formula, symmetry, theory, remark, result
tetragonal Bi4Ti3O12, No. 139, r2SCAN, the crystal is unstable, energy to give off O2 3.91 eV per molecule
La3BiO7, Cmcm, r2SCAN, -, energy to give off O2 2.23 eV per molecule; mass that the first step gives off as O2 2.2 %
RbCuO, I4/mmm, r2SCAN, -, energy to give off O2 5.45 eV per molecule; mass that the first step gives off as O2 3.2 %
trigonal NaMnIO6, No. 149, r2SCAN+U, -, energy to give off O2 0.70 eV per molecule; mass that the first step gives off as O2 5.3 %